{"compound": "AlB2P2As", "space_group": "P21, monoclinic", "system": "Vac(P)⁰ (next to 4 B), 48-atom cell, from the pure elements", "method": "DFT (PBEsol)", "energy of formation [eV]": 4.8}
{"compound": "Y8CuTe4Se3", "space_group": "R-3m, rhombohedral", "system": "Vac(Y)⁰ (next to 1 Cu, 2 Se and 3 Te), 32-atom cell, from the pure elements", "method": "r2SCAN meta-GGA", "energy of formation [eV]": 1.8}
{"compound": "BaAuIn3", "space_group": "I4mm, tetragonal", "system": "Ba(In)⁰ (4-fold site), 25-atom cell, from the pure elements", "method": "DFT (PBEsol)", "energy of formation [eV]": 0.6}
{"compound": "MgY2GeO6", "space_group": "R-3, rhombohedral", "system": "Vac(Mg)⁰, 40-atom cell, from the pure elements", "method": "DFT (PBEsol)", "energy of formation [eV]": 8.5}
{"compound": "LiPd2", "space_group": "Fd-3m, cubic", "system": "Pd(Li)⁰, 24-atom cell, Li-rich", "method": "r2SCAN meta-GGA", "remark": "doubtful", "energy of formation [eV]": 1.8}
{"compound": "Sc8SnSb5", "space_group": "I-4, tetragonal", "system": "Sn(Sb)⁰ (site 2 of 2), 28-atom cell, from the pure elements", "method": "r2SCAN+rVV10+SOC", "remark": "doubtful: it includes the strain energy of another functional's geometry", "energy of formation [eV]": 0.6}
{"compound": "Cd7HgS7Se", "space_group": "R3m, rhombohedral", "system": "Vac(S)⁰ (site 3 of 7), 48-atom cell, from the pure elements", "method": "MS1", "remark": "doubtful: it includes the strain energy of another functional's geometry", "energy of formation [eV]": 2.6}
{"compound": "SrPtAl6", "space_group": "P4/mmm, tetragonal", "system": "H(i)⁰, 32-atom cell, from the pure elements", "method": "HSE06 hybrid DFT", "remark": "doubtful: it includes the strain energy of another functional's geometry", "energy of formation [eV]": 0.6}
{"compound": "Hf3Ti2In3", "space_group": "P63/mcm, hexagonal", "system": "Vac(In)⁰, 32-atom cell, from the pure elements", "method": "rev-vdW-DF2", "remark": "doubtful: it includes the strain energy of another functional's geometry", "energy of formation [eV]": 2.9}
{"compound": "PdBiS", "space_group": "P213, cubic", "system": "Vac(Pd)⁰, 24-atom cell, from the pure elements", "method": "optB88-vdW", "remark": "doubtful: it includes the strain energy of another functional's geometry", "energy of formation [eV]": 1.0}
{"compound": "GaB4P5", "space_group": "R3m, rhombohedral", "system": "Li(i)⁰, 30-atom cell, from the pure elements", "method": "r2SCAN-L", "remark": "doubtful: it includes the strain energy of another functional's geometry", "energy of formation [eV]": 1.2}
{"compound": "CsCl-type YAl", "system": "Vac(Al)⁰, 32-atom cell, Al-rich", "method": "DFT-LDA", "remark": "doubtful: it includes the strain energy of another functional's geometry", "energy of formation [eV]": 1.5}
{"compound": "In5AlAs2Sb4", "space_group": "P1", "system": "neutral Sb vacancy (site 4 of 4), 36-atom cell, from the pure elements", "method": "SOGGA", "remark": "doubtful: it includes the strain energy of another functional's geometry", "energy of formation [eV]": 2.6}
{"compound": "1T-PtSe2", "space_group": "P-3m1", "system": "neutral N interstitial, 27-atom cell, Se-rich", "method": "SevenNet-l3i5 (machine-learned potential)", "remark": "doubtful: it includes the strain energy of another functional's geometry", "energy of formation [eV]": 2.9}
{"compound": "CuAlSe2", "space_group": "P42/m, tetragonal", "system": "Vac(Se)⁰, 32-atom cell, from the pure elements", "method": "r2SCAN+D3(BJ)-ATM", "energy of formation [eV]": 2.6}
{"compound": "MgTi2Pd9", "space_group": "P4/mmm, tetragonal", "system": "Vac(Ti)⁰, 48-atom cell, from the pure elements", "method": "r2SCAN+SOC", "remark": "doubtful: it includes the strain energy of another functional's geometry", "energy of formation [eV]": 4.0}